transition state of the gas-phase abstraction Ru(CH2CHCHCH2)(PhEt) + O → Ru(cyclo[C(CH2CH2)CHCHCHCHCH])(CH2CHCHCH2) + OH, triplet path; PhEt: ethylbenzene; ωB97X-V; absolute value of the imaginary frequency: 1886 cm-1; additional inter-reactant Ru–O bond distance: 1.90 angstrom; Mayer bond order (MBO) of the additional Ru–O bond linking the reactants: 0.85; sum of Hirshfeld charges on the atoms of the first reactant: 0.39 e; net spin population (α − β) on the first reactant moiety: 1.59
transition state of the gas-phase abstraction Ru(EtCp)(dmpd) + F → Ru(cyclo[C(CHCH3)CHCHCHCH])(dmpd) + HF, doublet path; dmpd: 2,4-dimethylpentadienyl; ωB97X-D3(BJ); absolute value of the imaginary frequency: 1449 cm-1; additional inter-reactant Ru–F bond distance: 2.77 angstrom; Mayer bond order (MBO) of the additional Ru–F bond linking the reactants: 0.22; sum of Hirshfeld charges on the atoms of the first reactant: 0.35 e; net spin population (α − β) on the first reactant moiety: 0.89
the transition state of the gas-phase protolysis SiH(N(CH3)2)(NH2)2 + NH3 → Si(N(CH3)2)(NH2)3 + H2, singlet path; ωB97X-D3(BJ); absolute value of the imaginary frequency: 1293 cm-1; additional inter-reactant Si–H bond distance: 1.93 angstrom; Mayer bond order (MBO) of the additional Si–H bond linking the reactants: 0.18; sum of Hirshfeld charges on the atoms of the first reactant: -0.17 e
SiBr$_{4}$ + CH$_{3}$CH$_{2}$OH → SiBr$_{3}$OCH$_{2}$CH$_{3}$ + HBr TS (protolysis, gas phase), via the spin-singlet route; ωB97X-D3(BJ); absolute value of the imaginary frequency: 160 cm-1; sum of Hirshfeld charges on the atoms of the first reactant: -0.25 e
transition state for the protolysis reaction ZrCl$_{4}$ + CH$_{3}$C(O)OH → Zr(CH$_{3}$C(O)O)Cl$_{3}$ + HCl in the gas phase, via the spin-singlet route; ωB97X-D3(BJ); absolute value of the imaginary frequency: 153 cm-1; sum of Hirshfeld charges on the atoms of the first reactant: 0.02 e
gas-phase silyl-transfer TS leading from the reactants MoOCl$_{3}$ and Si$_{2}$Cl$_{6}$ to the products MoO(SiCl$_{3}$)Cl$_{2}$ and SiCl$_{4}$, on the doublet surface; ωB97X-D3(BJ); absolute value of the imaginary frequency: 101 cm-1; additional inter-reactant Mo–Cl bond distance: 2.72 angstrom; Mayer bond order (MBO) of the additional Mo–Cl bond linking the reactants: 0.34; additional inter-reactant Mo–Si bond distance: 3.01 angstrom; Mayer bond order (MBO) of the additional Mo–Si bond linking the reactants: 0.22; sum of Hirshfeld charges on the atoms of the first reactant: -0.05 e
transition state of the gas-phase protolysis Ir(EtCp)(CO)2 + CH3OH → Ir(CH3O)(CO)2 + EtCpH, singlet path; EtCpH: 1-ethylcyclopentadiene; ωB97X-D3(BJ); absolute value of the imaginary frequency: 889 cm-1; sum of Hirshfeld charges on the atoms of the first reactant: 0.05 e
transition state of the gas-phase protolysis Pt(MeCp)(CH3)3 + HBr → Pt(CH3)3Br + MeCpH, singlet path; MeCpH: 1-methylcyclopentadiene; ωB97X-D3(BJ); absolute value of the imaginary frequency: 121 cm-1; sum of Hirshfeld charges on the atoms of the first reactant: 0.49 e
the transition state of the gas-phase protolysis SiH(N(CH3)2)3 + CH3SH → SiH(N(CH3)2)2(SCH3) + HN(CH3)2, singlet path; ωB97X-D3(BJ); absolute value of the imaginary frequency: 100 cm-1; sum of Hirshfeld charges on the atoms of the first reactant: 0.35 e
RuCl4 + SiH2Cl2 → RuHCl3 + SiHCl3 TS (ligand exchange, gas phase), on the singlet potential energy surface; ωB97X-D3(BJ); absolute value of the imaginary frequency: 126 cm-1; additional inter-reactant Ru–Si bond distance: 3.02 angstrom; Mayer bond order (MBO) of the additional Ru–Si bond linking the reactants: 0.16; sum of Hirshfeld charges on the atoms of the first reactant: -0.03 e
VOCl$_{3}$ + SiH$_{2}$I$_{2}$ → VOCl$_{2}$I + SiH$_{2}$ClI ligand-exchange transition state in the gas phase, via the spin-singlet route; ωB97X-D3(BJ); absolute value of the imaginary frequency: 97 cm-1; sum of Hirshfeld charges on the atoms of the first reactant: -0.09 e
transition state of the gas-phase abstraction Cu(dmap)2 + OH → Cu(CH3N(CH3)CH2C(CH3)O)(dmap) + H2O, singlet path; dmap: 1-dimethylamino-2-propoxide; ωB97X-D3(BJ) (remark: spin-contaminated); absolute value of the imaginary frequency: 526 cm-1; additional inter-reactant Cu–O bond distance: 2.04 angstrom; Mayer bond order (MBO) of the additional Cu–O bond linking the reactants: 0.50; length of the additional O–O bond between the two reactants: 2.64 angstrom; Mayer bond order for the extra O-O bond linking the two reactants: 0.14; sum of Hirshfeld charges on the atoms of the first reactant: 0.28 e
TS(IrCl3 + SiH2Cl2 → Ir(SiHCl2)Cl2 + HCl, gas-phase silylation), triplet pathway, step 1 of 2; ωB97X-D3(BJ); absolute value of the imaginary frequency: 155 cm-1; additional inter-reactant Ir–H bond distance: 1.63 angstrom; Mayer bond order (MBO) of the additional Ir–H bond linking the reactants: 0.59; sum of Hirshfeld charges on the atoms of the first reactant: -0.09 e; net spin population (α − β) on the first reactant moiety: 1.98
WOF$_{4}$ + SiH$_{2}$Cl$_{2}$ → WH(O)F$_{3}$ + SiHCl$_{2}$F ligand-exchange transition state in the gas phase, via the spin-singlet route; ωB97X-V; absolute value of the imaginary frequency: 72 cm-1; additional inter-reactant W–Si bond distance: 3.02 angstrom; Mayer bond order (MBO) of the additional W–Si bond linking the reactants: 0.18; sum of Hirshfeld charges on the atoms of the first reactant: 0.01 e
the transition state of the gas-phase reaction Hf(CH3O)(MeCp)2(CH3) + Si(NH2)4 → Hf(CH3O)(MeCp)(CH3)(NH2) + Si(NH2)3(cyclo[C(CH3)CHCHCHCH]), singlet path; second reactant: a molecular model of an amino group; surface modeled: silicon nitride; ωB97X-D3(BJ) (remark: another of the model's groups binds in the highest saddle, which may lie too low); absolute value of the imaginary frequency: 20 cm-1; additional inter-reactant Hf–N bond distance: 2.41 angstrom; Mayer bond order (MBO) of the additional Hf–N bond linking the reactants: 0.47; sum of Hirshfeld charges on the atoms of the first reactant: -0.05 e
activated complex of the bimolecular gas-phase abstraction in which MoO$_{2}$F$_{2}$ and SiCl$_{3}$ react to form MoO$_{2}$F and SiCl$_{3}$F, on the doublet surface; ωB97X-D3(BJ); absolute value of the imaginary frequency: 138 cm-1; additional inter-reactant Mo–Si bond distance: 2.72 angstrom; Mayer bond order (MBO) of the additional Mo–Si bond linking the reactants: 0.45; sum of Hirshfeld charges on the atoms of the first reactant: -0.15 e; net spin population (α − β) on the first reactant moiety: 0.53